Simulation summary

Task: estimate the HISS result for a (11-20) slab of CuO₂Br [No. 166] (thickness t = 6.3 Å).
Answer: highest spin moment of any atom 0.815 μ_B

Q: What does MACE-MPA-0 (machine-learned potential) give for La₃Pt₃InGa₂ [No. 38]?
A: The average volume per atom is 22.8 A^3/atom.

Q: What does DFT-PBEsol give for RuCo₂Ni₂ [No. 12]?
A: The min. internuclear distance is 2.438 Å.

Q: What does SCAN+rVV10 give for a (110) slab of NiCuAl₂ [No. 123] (thickness t = 6.1 Å) (remark: doubtful: it includes the strain energy of another functional's geometry)?
A: The E_surf is 1.76 J/m².

Q: What does MS1 give for As incorporated on the Si sublattice in Sn₃Ge₈Si [No. 156] (on 1 of 4 sublattice sites) (remark: doubtful: the moment doesn't fit the electron count, so bands are partly filled on this k-mesh)?
A: The M_tot per cell is 0.657 μ_B and the highest spin moment of any atom is 0.058 μ_B.

Q: What does DFT-r2SCAN give for a (100) slab of SrZnO₂ [No. 62] (thickness t = 5.8 Å) (remark: doubtful: the cells may differ in a second way, such as a distortion that only some of them made, so their differences needn't come from the stated change)?
A: The E_surf is 1.12 J/m².

Task: estimate the SevenNet-l3i5+D3(BJ) (machine-learned potential) result for a neutral In vacancy (site 4 of 5) in In₅GaAs₃Sb₃ [No. 156] (relative to the pure elements, supercell of 36 atoms).
Answer: defect formation enthalpy ΔHf 2.15 eV

Q: What does r²SCAN+rVV10 give for Zn substituting for Ni (next to 4 Co and 8 Ni) in CoNi6Cu [P4/mmm] (1 in 24)?
A: The substitutional energy is -0.11 eV.

Q: What does DFT (LDA) give for TaMnRh₆ [No. 123]?
A: The magnetization M is 0.34 μB per atom.

Task: estimate the DFT-r2SCAN result for a (010) slab of Sr₃In₄Al₂ [No. 12] (thickness t = 7.3 Å).
Answer: E_surf 0.79 J/m²

Q: What does DFT-HSE06 give for Nb incorporated on the Si sublattice in monoclinic La₂SiO₅ (on 1 of 4 sublattice sites)?
A: The lattice constant a is 9.386 Å, the lattice parameter b is 7.721 Å, the c is 6.982 Å, the avg. dopant–NN distance (4 neighbors) is 1.891 Å and the per-atom volume change ΔV/V0 is 2.571 %.

Task: estimate the DFT-HSE06 result for a (100) slab of MgCdZn₂O₄ [No. 119] (thickness t = 11.1 Å).
Answer: E_surf 0.57 J/m²

Q: What does DFT-r2SCAN give for Mg₂Ti₃In [No. 38]?
A: The average volume per atom is 19.2 A^3/atom.

Q: What does DFT-HSE06 give for TaNbVO₆ [No. 8]?
A: The mean interatomic distance between tantalum and its 6 nearest neighbouring atoms is 2.012 Å and the mean interatomic distance between niobium and its 6 nearest neighbouring atoms is 2.014 Å.

Task: estimate the OFR2 result for neutral antisite Ta on the Zr sublattice in ZrTa₂N₄ [No. 63] (relative to the pure elements, supercell of 42 atoms) (remark: doubtful: it includes the strain energy of another functional's geometry).
Answer: defect formation enthalpy ΔHf 1.85 eV

Task: estimate the DFT-r2SCAN result for a (100) slab of BaInGa₂Ge [No. 5] (thickness t = 7.2 Å).
Answer: vacuum work function 3.74 eV